formula & symmetry & system & functional & remark & result \\
\hline
NaLaTi2O6 & Cmmm & constrained to the NaLaHf2O6 lattice & PBE & - & theoretical bandgap energy 1.48 eV \\
Ga3ScAl2N6 & P31m & - & PBE & doubtful: it includes the strain energy of another functional's geometry & ΔH_f -0.95 eV atom⁻¹ \\